Simulation summary

[HSE] baddeleyite-type HfO2, Nb_Hf–In_Hf center, overall spin moment 1 μB when the defect charge is +1, 0 μB when it is 0 (remark: the host also self-traps holes; from an extrapolated curve; such barriers missed their lab check, and real ones can be far lower): classical hole capture barrier at charge 0 from the configuration coordinate diagram = 0.12 eV, Marcus barrier for hole capture in charge state 0 = 0.13 eV
[r²SCAN] V_O with added N near the a-ZrO2/a-Al2O3 interface, 0.1 Å from interface 1 on the amorphous Al2O3 side (remark: one site in one model; a metastable level in HSE06; the defect moves or rebonds away from this site; includes a wider rearrangement of the stack; its depth differs with its charge; the same calculation in HSE06 missed its lab check): thermodynamic transition level ε(+3/+2) relative to the valence band maximum of amorphous ZrO2 = 0.81 eV, thermodynamic transition level ε(+2/+1) relative to the valence band maximum of amorphous ZrO2 = 0.93 eV
[r2SCAN+rVV10] freestanding (210)-oriented brookite (Pbca) TiO2 film 4 cation layers thick, orientation given for a 9.2 × 5.4 × 5.1 Å bulk cell, each surface carrying 4 adsorbed H2O per 73 Å² (remark: not checked against measurements): surface excess stress parallel to the cell edge of length 5.12 Å (positive values indicate tension) = 0.70 N/m, surface stress perpendicular to the 5.12 Å cell edge (tensile positive) = 0.74 N/m, absolute shear surface stress along the 5.12 Å lattice vector = 0.04 N/m
[r²SCAN] GaN (P63mc), interstitial O at the threading edge (a-type) dislocation, Burgers vector 1/3⟨11-20⟩, line along [0001], glide plane (1-100), core structure: 8 ring, one defect per 10.4 Å of line: distance between O and its closest neighboring atom at the core, charge 0 = 1.84 Å, Löwdin atomic charge of O at the dislocation core (defect charge state 0) = -0.70 e, core-centre distance of the minimum-energy site, charge 0 = 3.1 Å, excess Voronoi volume, in the undecorated dislocation core, of the lowest-energy site for defect charge 0 = -1.7 %
[r²SCAN] amorphous InGaO_x (In/Ga = 1/2), Ga atom (with a share of the trapped electrons; neighbours O at 1.85, 1.96 and 1.98 Å; nearest metal In at 2.73 Å; 2.54 Å from the defect) at interstitial H (charge -1; as a hydroxyl; nearest metals Ga at 2.4 Å, Ga at 2.5 Å, Ga at 2.5 Å, In at 2.9 Å and Ga at 3.2 Å) (remark: such values missed their lab check; a learned potential made the glass; metals trap two of the electrons, and in HSE06 such forms are almost never as stable as charge +1): ⁷¹Ga quadrupolar coupling constant C_Q = 23.5 MHz, electric field gradient asymmetry parameter = 0.49
[DLPNO-CCSD(T)/CBS//B3LYP-D4 plus ωB97M-V/SMD solvation] Si-Si scission of Si(NH2)3-SiH3 by OH⁻, aqueous phase, Si-rich SiN_x cluster model, 3 additional explicit water molecules, 1 M etchant, associative mechanism (remark: this method missed its lab check; the change with temperature is unreliable): log10 k (Eyring, per bond, k in s⁻¹, 80 °C, 1 M etchant) = 1.8
[rev-vdW-DF2] 4H-SiC(0001), with one OH on each top Si atom, band of the antisymmetric Mo-O stretch of O bonded to Mo (mixed with the Si-O stretch of O bonded to Mo and Si; one mode per cell) at the reacting site after the step O-H* + MoO2Cl2 → O-MoO2Cl* + HCl, 1.0 nm² cell (remark: not checked against measurements; an idealized termination; the product may have lower forms): out-of-plane IR intensity per cell = 96 km/mol
[HSE06-D3(BJ)//r2SCAN+rVV10] Si3N4 (amorphous, surface NH2: 4.3 nm⁻², surface NH: 4.3 nm⁻²), etch step (*N)2(*NH)Si(NH2) + HF(g) → (*N)(*NH)SiF(NH2) + *NH (HF breaking the Si-N back bond (to *N), with a neighbouring group of the surface as the proton's relay), at the Si atom initially coordinated to four N atoms at 1.71, 1.71, 1.81 and 1.85 Å, breaking the 1.85 Å bond, 1.16 nm² supercell (remark: not checked against measurements; a proton is already shared or passed in the adsorbed state; one patch of a glass that a learned potential made; one site of one small amorphous model; the surface is metastable, as it has a lower form): ΔE_ads prior to reaction (< 0 when bound) = -0.86 eV
[r2SCAN+rVV10//rev-vdW-DF2] Al(CH3CH(CH2)CH3)3 adsorbed on Al-terminated RuAl(100) precovered with 14.9 Al per nm², 1.61 nm² cell (remark: the same calculation in rev-vdW-DF2 missed its lab check on clean surfaces; an adsorbed state may be short-lived; the layer is metastable; the clean surface was searched harder than the layer; it binds differently on the clean surface): change in adsorption energy relative to the clean surface (positive = weaker binding) = 0.67 eV
[r2SCAN ΔSCF on r2SCAN+rVV10 geometries] α-cristobalite SiO2(101) with 4.9 single silanols per nm², C atom (in C8H17N2Ni; bonded to 3 H and C; 3.1 Å above the adsorbate-free surface's top heavy atom; one of 4 alike) of the adsorbed product of the step O-H* + Ni(iPr-amd)2 → O-Ni(iPr-amd)* + HiPr-amd (iPr-amd = N,N'-diisopropylacetamidinato), coverage 0.61 per nm² (remark: its lab check passed, but had no case like this; the product may have lower forms): binding energy Eb of the carbon 1s level with respect to the vacuum level of the surface without adsorbates (calibrated to one measured line) = 290.74 eV
[PBEsol on HSE06 geometries] zincblende SiGe (F-43m), Se_Si defect, an ordered alloy, charge +1, spin 1/2, about Td symmetry, nucleus: Se with 4 Ge at 2.59 to 2.60 Å, part of the defect, 2.59 Å from the atom with the most spin (remark: the isotropic part lacks core polarization; in a test radical the isotropic part was over 25% off the all-electron value): A_iso(⁷⁷Se) = 1746 MHz, anisotropic ⁷⁷Se hyperfine coupling constant b (A∥ = a + 2b) = 0.00 MHz
[DFT-LDA] Mg-doped polar orthorhombic Hf0.25Zr0.75O2 (Pca2₁) with Mg on 3.12% of cation sites and charge-compensating vacancies on 1.56% of O sites, no applied stress, one quasirandom Zr24Hf7MgO63 supercell, single-domain homogeneous reversal, Pbcm-mediated, O crossing from one side of the cation planes to the other (remark: the same calculation in r2SCAN+rVV10 missed its lab check; real films switch at far lower fields): forward-switching intrinsic Ec, from the steepest gradient of the energy–polarization path = 15.0 MV/cm, intrinsic coercive field from the maximum slope of the switching path, backward = 15.1 MV/cm
[r2SCAN+rVV10] Hf0.5Zr0.5O2:K (6.25 cat%) in the monoclinic P21/c phase with compensating V_O on 4.69% of sites, zero stress, one Hf15Zr15K2O61 special quasirandom structure (SQS): O effective coordination number = 3.3, average first-shell bond length of O = 2.127 Å
[rev-vdW-DF2] decomposition of CH3CH(CH2)NCHCH* into CH3C(CH2)NCHCH* and H* over Ni/Si-terminated NiSi(010) (lattice constants ordered b < a < c) (remark: this method missed its lab check): forward barrier Ea,fwd, referenced to the adsorbed reactant = 0.86 eV
[r2SCAN on HSE06 geometries] diamond-cubic Ge (Fd-3m), Bi on Ge's site next to S on Ge's site, at the measured lattice, charge 0, spin 1/2, about Cs symmetry, nucleus: Ge with 3 Ge at 2.43 to 2.45 Å and 1 Bi at 2.72 Å, 6.18 Å from the atom with the most spin (remark: this charge is never the stable one; sensitive to the k-mesh): site spin magnetisation (Voronoi-cell integration) = 0.025 electrons
[RPBE//rev-vdW-DF2] the reaction AlI3* → AlI2* + I* on Al-terminated Al3Ti(110) precovered with 8.6 CH3 per nm², 1.4 nm² cell (remark: the layer has a lower arrangement that the search missed; the layer is metastable; only an estimate, as no saddle converged): saddle-point energy with respect to the gaseous reactant = 4.33 eV